DFT results

## LuBrF (R-3m)
r2SCAN+rVV10 results
formation enthalpy: -2.65 eV per atom

## BaSr3FeO5 (Cmcm)
r2SCAN+U results
density: 5.15 g cm⁻³
decomposition energy (negative if stable): 70 meV atom⁻¹